Simulation summary

tetragonal Au2AgPSe4 in I-42m
functional: HSE06
calculated minimum direct band gap: 0.418 eV
orientationally averaged effective hole mass (harmonic average): 0.130 mₑ

monoclinic indium pyrosilicate (In2Si2O7) in P21/c, constrained to the Y2Si2O7 lattice
functional: DD-r²SCANH
calculated minimum direct band gap: 5.277 eV

hexagonal La2O2S in P-3m1, +4.5% biaxial strain in the (0001) plane
functional: B3PW91
calculated minimum direct band gap: 5.151 eV

rhombohedral BeNaKGeBr6 in R3
functional: HSE06
calculated minimum direct band gap: 4.686 eV
orientationally averaged effective hole mass (harmonic average): 3.513 mₑ

orthorhombic stannous oxide (SnO) in Cmce
functional: r²SCAN+D3(BJ)
calculated minimum direct band gap: 2.056 eV
measured: SnO (P4/nmm): smallest direct gap = 2.27 eV

zircon-type lutetium vanadate in I41/amd, under biaxial strain of -1.5% in the (001) plane
functional: HSE06
calculated minimum direct band gap: 4.543 eV
orientationally averaged effective hole mass (harmonic average): 4.293 mₑ
strain energy: 5.176 meV atom⁻¹
mean biaxial stress (tension positive): -4.266 GPa
measured: unstrained LuVO4 (I41/amd): band gap = 3.8 eV (single crystal)

orthorhombic AgLaBaS3 in Cmcm
functional: HSE06
calculated minimum direct band gap: 2.974 eV

tetragonal SnAl4SiTe2 in I-4
functional: SOGGA11-X
calculated minimum direct band gap: 3.138 eV

trigonal Zr2Sn3SSe9 in P3m1
functional: B3PW91
calculated minimum direct band gap: 1.962 eV

monoclinic C20H12F2N4O4 in C2/c, under biaxial strain of +0.5% in the (100) plane
functional: HSE06+D3(BJ)
calculated minimum direct band gap: 2.512 eV

hexagonal cadmium(II) sulfide (CdS) in P63mc
functional: HSE06@PBE
calculated minimum direct band gap: 2.061 eV
measured: CdS (zincblende, F-43m): band gap = 2.4 eV (300 K, direct)

tetragonal Na2K3Br5 in I4/mmm
functional: GW (G0W0 from r²SCAN)
calculated minimum direct band gap: 6.599 eV

matlockite-type bismuthyl iodide
functional: RS-DDH
calculated minimum direct band gap: 2.486 eV
measured: smallest direct gap = 1.94 eV (298 K, optical absorption)

trigonal ScAgSe2 in P3m1
functional: MVS
calculated minimum direct band gap: 2.146 eV

orthorhombic carbon dioxide (CO2) in Cmce
functional: HSE06
calculated minimum direct band gap: 9.047 eV

monoclinic YSbSe3 in Cc
functional: HSEsol
calculated minimum direct band gap: 1.160 eV

ScIn6GaN8 in P3m1
functional: revTPSS
remark: doubtful: the gap is so narrow that the bands may be crossed or inverted
calculated minimum direct band gap: 0.140 eV

HfZrSeO5 in Pm, -0.5% uniaxial strain along [010]
functional: rev-vdW-DF2
calculated minimum direct band gap: 0.982 eV

tetragonal Pd4Zr3As4 in I-42m, constrained to the Zr3Pd4Sb4 lattice
functional: HSE06
calculated minimum direct band gap: 1.183 eV

rhombohedral zinc indium selenide (ZnIn2Se4) in R3m, under biaxial strain of +1% in the (0001) plane
functional: HSE06+D3
calculated minimum direct band gap: 0.790 eV
strain energy: 1.688 meV atom⁻¹
mean biaxial stress (tension positive): 1.086 GPa
measured: unstrained ZnIn2Se4 (phase not stated): smallest direct gap = 2.0 eV

YGaI2Cl2 in P-1, +2% biaxial strain in the (001) plane
functional: vdW-DF
calculated minimum direct band gap: 1.807 eV

monoclinic C4F12O5Sb2 in C2/c
functional: HSE06+D3(BJ)
calculated minimum direct band gap: 6.357 eV

orthorhombic Ga3InAsPSb2 in I212121
functional: evGW0@r²SCAN
calculated minimum direct band gap: 0.775 eV

hexagonal K2Cs4SbP in P-6m2, +1% uniaxial strain parallel to [0001]
functional: SCAN0
calculated minimum direct band gap: 1.554 eV

trigonal ZrSrTeO6 in P312
functional: GW (G0W0 from LDA)
calculated minimum direct band gap: 5.085 eV

orthorhombic CSi5 in C222, (010) in-plane biaxial strain of +4.5%, no out-of-plane cell relaxation
functional: HSE06
calculated minimum direct band gap: 0.629 eV

tetragonal cesium tin tribromide
functional: revTPSS
calculated minimum direct band gap: 0.782 eV

rhombohedral SnMg3SeTe3 in R3m
functional: r2SCAN
calculated minimum direct band gap: 1.446 eV

C14H24Si2 in C2/m
functional: HSE06+D3
calculated minimum direct band gap: 5.782 eV
orientationally averaged effective hole mass (harmonic average): 2.966 mₑ

tetragonal Cu2BeGeS4 in I-4, under biaxial strain of -1% in the (001) plane
functional: HSE06
calculated minimum direct band gap: 2.571 eV
median energy of optical transitions: 7.064 eV
strain energy: 1.321 meV atom⁻¹
mean biaxial stress (tension positive): -1.191 GPa

hexagonal zinc telluride (ZnTe) in P6422, under biaxial strain of -1% in the (10-10) plane
functional: r²SCANh
calculated minimum direct band gap: 1.423 eV
measured: unstrained ZnTe (sphalerite, F-43m): band gap = 2.25 eV (at Γ)

monoclinic ThK4Se4 in C2/m
functional: HSE06
calculated minimum direct band gap: 2.722 eV
isotropic shear modulus μ (Hill approximation): 9.74 GPa
E_Hill: 24.94 GPa
polycrystalline Poisson's ratio ν (Hill average): 0.280
polycrystalline longitudinal sound velocity: 3.029 km s⁻¹
polycrystalline shear wave velocity: 1.675 km s⁻¹